DFT results

crystal & space group & system & functional & remark & net spin on the atom (in its Voronoi cell) [electrons] & net s spin on the atom (in its PAW sphere) [electrons] & net p spin on the atom (in its PAW sphere) [electrons] & net d spin on the atom (in its PAW sphere) [electrons] \\
\hline
4H-SiC & #186 & oxygen–titanium defect pair ($\mathrm{O_{i}}$–$\mathrm{Ti_{Si}}$), 4H polytype, charge -1, spin 1/2, on the quasi-cubic site of Si, about Cs symmetry, nucleus: Ti with 1 O at 1.95 Å and 4 C at 2.03 to 2.08 Å, part of the defect and with the most spin & HSE06 & this charge is never the stable one; sensitive to the k-mesh & 0.473 & 0.006 & 0.021 & 0.375 \\